DFT results

| Crystal | Symmetry | Functional | Volume [Å^3/atom] |
|---|---|---|---|
| Sr2ScOsO6 | I4/m | PBE | 13.0 |